Computed values

Formula & Symmetry & Case & Method & Remark & Result \\
\hline
BaAu$_{3}$Ga$_{2}$ & P6/mmm, No. 191 & neutral vacant Ga site, 36-atom cell & r2SCAN & - & density of states within about 0.4 eV of the Fermi energy 0.423 states/eV per atom \\
NbReSe$_{4}$ & Pm, No. 6 & - & r2SCAN+D3(BJ) & - & unit-cell edge length a 5.762 Å; b 3.329 Å; unit cell dimension c 6.796 Å; calculated density 7.920 g/cc; ⟨d$_{NN}$⟩ 2.522 Å; average bond length from Re to its 6 closest atoms 2.517 Å \\
La2Ru2Ga2C & - & (100) film, about 13 Å thick (on the ordered crystal's own axes) & HSE12s+SOC & - & computed energy band gap 0.00 eV \\
Ni2VPO7 & Cm & neutral O vacancy (site 3 of 5), 33-atom cell & DSH & - & computed widest band gap in the vicinity of the Fermi level 2.824 eV; computed energy gap between occupied and unoccupied states 2.824 eV; net spin magnetic moment per cell 12 Bohr magnetons; highest spin magnetic moment among all atomic sites 1.848 Bohr magnetons \\
Sc$_{5}$CCl$_{8}$ & C2/m, No. 12 & I substituting for Cl (site 2 of 4), 1 in 16 & r2SCAN & - & density of states within about 0.4 eV of the Fermi energy 0.343 states/eV per atom \\
YLuSc2InN5 & C2 & - & PBEsol & - & computed energy band gap 0.71 eV \\
ordered In$_{0.5}$Ga$_{0.5}$S$_{0.25}$Se$_{0.75}$ & P3m1, No. 156 & Mn substituting for In (next to 1 In and 3 S), 1 in 8 & LDA & - & computed widest band gap in the vicinity of the Fermi level 0.267 eV; computed energy gap between occupied and unoccupied states 0.000 eV \\
beta-MoB$_{2}$ & R$\bar{3}$m, No. 166 & N substituting for B (site 2 of 2), 1 in 16 & r2SCAN & - & density of states within about 0.4 eV of the Fermi energy 0.336 states/eV per atom \\
Sr2InTaO6 & C2/m & - & r2SCAN & - & unit-cell edge length a 9.941 Å; b 5.755 Å; unit cell dimension c 5.795 Å \\
SrLa$_{7}$ & Immm, No. 71 & - & r2SCAN+SOC & - & density of states within about 0.2 eV of the Fermi energy 1.547 states/eV per atom \\
ScAgGa & P6$_{3}$/mmc, No. 194 & - & r2SCAN+SOC & - & density of states within about 0.4 eV of the Fermi energy 0.624 states/eV per atom \\
Nb$_{2}$Ru & Fmmm, No. 69 & - & MACE-MPA-0 (machine-learned potential) & - & C$_{44}$ 57.18 GPa; ν$_{VRH}$ 0.390; longitudinal acoustic velocity (polycrystalline average) 5.592 km s⁻¹; transverse wave speed c$_{T}$ in a polycrystalline solid 2.377 km s⁻¹; θ$_{D}$ from elastic constants 313.6 K \\
ScSbSe$_{3}$ & R3m, No. 160 & - & rev-vdW-DF2 & without LO-TO splitting & top zone-centre optical mode 263 cm-1 \\
Ru$_{2}$Ir$_{3}$Zn & P4/mmm, No. 123 & (101) surface plane, 13.1 Å film & vdW-DF3-opt1 & - & work function Φ 4.89 eV \\
Sr$_{2}$Mg$_{5}$In$_{3}$ & P$\bar{4}$m2, No. 115 & neutral vacant Mg site (site 4 of 4), 30-atom cell, from the pure elements & HSE06 & doubtful: it includes the strain energy of another functional's geometry & ΔE$_{f}$ 0.55 eV \\
BaCdO$_{2}$ & Pnma, No. 62 & (001) surface plane, 6.0 Å film & optB88-vdW & - & electron affinity 3.22 eV \\